Calculated properties

| Formula | Space group | Case | Theory | V/N [Å^3/atom] |
|---|---|---|---|---|
| HfSi4CGe4 | R3m | at 5 GPa | r2SCAN | 18 |
| Fe3NiB4 | Imm2, no. 44 | -1.2% equibiaxial strain in (010) | SevenNet-l3i5 (machine-learned potential) | 8 |